Simulation summary

Compound, System, Functional, Remark, Result
CH₂CCC on Ru(101̄5), -, rev-vdW-DF2, -, Bader charge on the adsorbate (net) -0.92 e; ΔΦ upon adsorption (1 adsorbate per 1.35 nm²) -0.11 eV; largest harmonic frequency of the adsorbed species 3116 1/cm
"ZnEt2 adsorbed on Mo(110), with half a layer of O in threefold hollows (2×1)", "molecular adsorbate, areal density 0.89 nm⁻²", r²SCAN+rVV10, "at best metastable, as a reacted form is lower in r2SCAN+rVV10", "Bader charge on the adsorbate (net, positive for electron loss) -0.01 e; work function change upon adsorption -0.55 eV"
N₂ on Rh(111) with 4.0 preadsorbed NH per nm², supercell area of 1.01 nm², rev-vdW-DF2, -, Bader charge on the adsorbate (net) -0.22 e; adsorption-induced work function change 0.17 eV; largest harmonic frequency of the adsorbed species 2134 1/cm